First-principles data

formula & system & functional & remark & result \\
\hline
pristine TiN(100) & reaction [C6H6N]* + Co(CO)3(NO) → [C6H6N]Co(CO)2(NO)* + CO at a full inhibitor layer of aniline (bound by aniline → C6H6N* + ½ H2; 4.5 per nm²), supercell area of 1.78 nm² & optB88-vdW//r²SCAN+rVV10 & not checked against measurements & final-state energy with products adsorbed, relative to reactants at infinite separation 2.06 eV; ΔE_rxn (separated reactants → separated products) 2.07 eV \\
bare W(110) & reaction [C6H5O]* + HfCl4 → Cl* + [C6H5O]HfCl3* at a full inhibitor layer of phenol (bound by phenol → C6H5O* + ½ H2; 2.7 per nm²), 1.48 nm² cell, gas at 10 Pa & transition-state theory on r²SCAN+rVV10 & not checked against measurements; from a constrained structure, not a true saddle; the top may be a constrained point on the way into the layer; with estimated vibrations & Arrhenius Ea of the reaction from the adsorbed state at 250 °C 0.28 eV; log₁₀ of the Arrhenius prefactor for the surface reaction starting from the adsorbed state, in s⁻¹, at 250 °C 13.4; log10 of the first-order rate constant for reaction of the adsorbed species, in s⁻¹, at 250 °C 10.6; log10 of the reverse rate constant in s⁻¹ at 250 °C 3.9; log10(r_fwd / s⁻¹) per site at 250 °C, reverse reaction neglected 3.7 \\
a-HfO2 with an OH site density of 6.7 sites/nm² & reaction [C2H5O]* + Hf(NEtMe)4 → NEtMe* + [C2H5O]Hf(NEtMe)3 (Hf(NEtMe)4 = tetrakis(ethylmethylamido)hafnium) at a full inhibitor layer of ethanol (bound by EtOH + OH* → C2H5O* + H2O; 5.9 per nm²), less one molecule per cell,, supercell area of 1.19 nm² & ωB97M-V//r²SCAN+rVV10 & not checked against measurements; from a constrained structure, not a true saddle; one patch of a glass that a learned potential made & apparent activation energy relative to the separated reactants 0.79 eV \\
clean Ru(0001) & bis(cyclopentadienyl)dimethylhafnium adsorbed on a full inhibitor layer of acetylacetone (enol) (bound by Hacac → C5H7O2* + ½ H2; 2.5 per nm²), less one molecule per cell,, supercell area of 1.57 nm² & r²SCAN+rVV10 & - & shortest C–Ru distance between the molecule and the surface (C in the molecule, Ru in the surface) 2.21 Å; h(Hf) of the precursor above the uppermost heavy atom of the unperturbed layer 1.7 Å; net Bader charge on the adsorbed molecule 0.23 e \\
clean Cu(111) & reaction [C6H6N]* + RuCpEt(CO)2 → Et* + [C6H6N]Ru(C5H5)(CO)2 (RuCpEt(CO)2 = dicarbonyl(cyclopentadienyl)(ethyl)ruthenium) at a full inhibitor layer of aniline (bound by aniline → C6H6N* + ½ H2; 5.4 per nm²), lateral cell area 1.48 nm², under 10 Pa of gas & transition-state theory on optB88-vdW//r²SCAN+rVV10 & not checked against measurements; a surface atom is drawn up, over an unknown barrier; an inhibitor lifts off the surface, over an unknown barrier; from a constrained structure, not a true saddle; with estimated vibrations & log10 of the first-order rate constant for reaction of the adsorbed species, in s⁻¹, at 250 °C -17.0 \\
bare Mo(110) & reaction MoO2Cl2 → MoO2Cl* + Cl* at a full inhibitor layer of pyridine (bound by pyridine → C5H4N* + ½ H2; 4.6 per nm²), 1.54 nm² cell, gas at 10 Pa & transition-state theory on r²SCAN+rVV10 & not checked against measurements; the adsorbed precursor is ionized, so this holds only at about one per cell; the product can fall back, so it assumes a further step that takes 1 s; with estimated vibrations & log10 of net reaction events per site per second at 250 °C, disregarding competing reactions -5.5; log10 of net reaction events per site per second at 400 °C, disregarding competing reactions -7.4; log10 of net reaction events per site per second at 550 °C, disregarding competing reactions -8.6 \\
β-Si3N4(0001) surface with 6.0 Cl atoms and 6.0 NH groups per nm² & reaction Cl* + Hf(NEtMe)4 → NEtMe* + HfCl(NEtMe)3 (Hf(NEtMe)4 = tetrakis(ethylmethylamido)hafnium), supercell area of 1.50 nm² & rev-vdW-DF2//r²SCAN+rVV10 & r2SCAN+rVV10 missed its lab check on barriers & reaction barrier from the adsorbed state 2.43 eV; apparent activation energy relative to the separated reactants 1.84 eV \\
amorphous SiO2 with 4.1 OH per nm² & reaction O-H* + TiBr4 → O-TiBr3* + HBr at a full inhibitor layer of (dimethylamino)trimethylsilane (bound by SiMe3(NMe2) + H* → SiC3H9* + C2H7N; 2.8 per nm²), less one molecule per cell,, 1.45 nm² cell, gas at 10 Pa & transition-state theory on rev-vdW-DF2//r²SCAN+rVV10 & not checked against measurements; one patch of a glass that a learned potential made; the slab has a lower form; with estimated vibrations & Arrhenius Ea of the reaction from the adsorbed state at 400 °C 0.70 eV; log10 of the first-order rate constant for reaction of the adsorbed species, in s⁻¹, at 400 °C 7.6; log10 of the reverse rate constant in s⁻¹ at 400 °C 9.3; log10 of the fraction of impinging molecules that react at 400 °C -6.9 \\